{"formula": "RhLaSe3", "sg": "Pnma", "xc": "DFT (r2SCAN)", "m*_DOS (electrons) [m₀]": 2.2, "NC (300 K) [cm^-3]": 8.4e+19, "energy offset of the second conduction band from the first [eV]": 0.00, "hole effective mass mp* [m₀]": 0.70, "hole DOS mass mdh [m₀]": 0.79, "effective density of states in the valence band at 300 K [cm^-3]": 1.8e+19}
{"formula": "SnCoNiF6", "sg": "P312", "xc": "r2SCAN+U", "m*_DOS (electrons) [m₀]": 37, "NC (300 K) [cm^-3]": 5.6e+21, "E(next same-spin CB) − E(lowest CB) [eV]": 0.19, "hole effective mass mp* [m₀]": 1.6, "hole DOS mass mdh [m₀]": 2.4, "effective density of states in the valence band at 300 K [cm^-3]": 9.3e+19}